SCAN+rVV10 gives selenium-site chlorine in PbSe₂ (lead diselenide) (Pa3̄) (1 out of 16) (remark: doubtful: it includes the strain energy of another functional's geometry) a substitution energy of -0.99 eV.
GGA-PBEsol predicts that silicon-site bismuth in O₈SiTi₃ (P2/m) (1 out of 4) has a substitution energy of 5.94 eV.
r²SCAN predicts that fluorine-site chlorine in chromium nickel fluoride CrNiF₆ (R3̄) (1 out of 24) has a substitution energy of 2.65 eV.
r²SCAN predicts that niobium-site titanium in intermetallic TaNbRu₄Rh₂ (P4/mmm) (1 out of 4) has a substitution energy of -0.21 eV.
PET-MAD-S 1.6 (machine-learned potential) predicts that copper-site aluminum in Cu₂SiTe₄ (P4̄2m) (1 out of 8) has a substitution energy of -1.37 eV.
PET-OMat-S (machine-learned potential) predicts that iron-site arsenic in full-Heusler Fe₂MnSi (1 out of 16) has a substitution energy of 2.42 eV.
GGA-PBEsol gives gallium-site zinc (next to 4 P) in As₂Ga₂In₅P₅ (Cm) (1 out of 6) (remark: doubtful) a substitution energy of 0.71 eV.
r2SCAN+D3(BJ) predicts that oxygen-site nitrogen in potassium barium tantalum oxide KBaTa₂O₆ (I4/mmm) (1 out of 18) has a substitution energy of 2.77 eV.
r2SCAN+D3(BJ) gives sulfur-site phosphorus in Ge₂S₂Se₈Sn₃ (P3̄m1) (1 out of 6) (remark: doubtful: it includes the strain energy of another functional's geometry) a substitution energy of 2.56 eV.
HSE predicts that antimony-site silicon in GaHRbSb (P3m1) (1 out of 9) (remark: doubtful: it includes the strain energy of another functional's geometry) has a substitution energy of 2.21 eV.
r²SCAN predicts that zinc-site cadmium in scandium zinc nitride Sc₃ZnN₂ (P6₃/mmc) (1 out of 8) has a substitution energy of -0.11 eV.
r2SCAN+rVV10+SOC predicts that tellurium-site antimony (site 4 of 4) in Pb₄SSnTe₄ (Cm) (1 out of 12) has a substitution energy of 1.03 eV.
TM gives S substituting for P in RbKAuP (Ama2) (1 in 8) (remark: doubtful: it includes the strain energy of another functional's geometry) a substitution energy of -0.32 eV.
HSE gives scandium-site yttrium (site 1 of 2) in Sc₂Se₃ (scandium(III) selenide) (C2/c) (1 out of 12) (remark: doubtful: it includes the strain energy of another functional's geometry) a substitution energy of -0.46 eV.
optPBE-vdW gives silver-site zinc in intermetallic Ti₂AgCu₃ (P3m1) (1 out of 9) (remark: doubtful: it includes the strain energy of another functional's geometry) a substitution energy of -0.51 eV.
DFT-LDA predicts that germanium-site indium in Ag₂GeSSe₂ (Cmc2₁) (1 out of 6) (remark: doubtful: it includes the strain energy of another functional's geometry) has a substitution energy of -0.45 eV.
optB88-vdW gives N substituting for Sn (next to 2 Si and 2 Sn) in SiSn (P1) (1 in 16) (remark: doubtful: it includes the strain energy of another functional's geometry) a substitution energy of -0.12 eV.
PBEsol+D3(BJ) gives zinc-site indium (3-fold site) in CdO₄SiZn (Cm) (1 out of 4) (remark: doubtful: it includes the strain energy of another functional's geometry) a substitution energy of 1.63 eV.
PET-OMat-S (machine-learned potential) gives calcium-site hafnium in calcium silver nitride Ca₆Ag₁₆N (Im3̄m) (1 out of 12) a substitution energy of 1.08 eV.
MACE-MPA-0+D3(BJ) (machine-learned potential) predicts that S substituting for O (next to 2 Al) in Sr3Al2O6 (I4/mmm) (1 in 24) has a substitution energy of 4.50 eV.
r²SCAN gives copper-site manganese in iridium copper oxide Ir₄Cu₃O₁₂ (Im3̄) (1 out of 6) (remark: doubtful) a substitution energy of -3.46 eV.
AM05 gives boron-site lead in Mg₃BN₃ (magnesium boron nitride) (P4/mmm) (1 out of 8) (remark: doubtful: it includes the strain energy of another functional's geometry) a substitution energy of 6.65 eV.
GGA-PBEsol predicts that cadmium-site indium (site 1 of 3) in magnesium cadmium zinc sulfide Mg₂Cd₃ZnS₆ (P3m1) (1 out of 12) has a substitution energy of 1.05 eV.
HSE predicts that cadmium-site scandium in chalcopyrite cadmium germanium phosphide (I4̄2d) (1 out of 8) (remark: doubtful: it includes the strain energy of another functional's geometry) has a substitution energy of -0.75 eV.